Computed values

compound, space group, case, functional, quadrupole interaction constant eQV_zz/h for zirconium-91 [MHz], asymmetry of the EFG tensor, integrated spin magnetization in the atom's Voronoi volume [electrons], local s-channel spin population (PAW-sphere projection) [electrons], l = 1 component of the spin population in the atom's PAW sphere [electrons], d-projected spin magnetization within the atom's PAW sphere [electrons]
HZO (HfZrO4), Pc, "defect pair of N on the O site and Sr on the Hf site, polar orthorhombic phase, Hf and Zr in alternate (001) planes, charge +2, spin 1/2, on the O site with 2 Hf and 1 Zr at a mean 2.11 Å, about C1 symmetry, nucleus: Zr with 6 O at 1.99 to 2.48 Å and 1 N at 2.23 Å, 2.23 Å from the atom with the most spin", HSE06 hybrid DFT, 72.3, 0.88, 0.018, 0.004, 0.003, 0.010